Within r²SCAN, PdPtAg2O4 (P2/m) is found to have a compression modulus of 139 GPa.

Within MS-B86bl, the (010) surface of Cu7Zn2Ga2 (Imm2) (thickness t = 10.8 Å) (remark: doubtful: it includes the strain energy of another functional's geometry) is found to have a surface energy per unit area of 1.3 J/m^2.